DFT results

compound & space group & system & method & remark & highest optical phonon frequency at Γ [cm-1] \\
\hline
rock-salt ScSb & Fm-3m & -1% biaxial strain in the (110) plane & MACE-MPA-0 (machine-learned potential) & without LO-TO splitting & 209 \\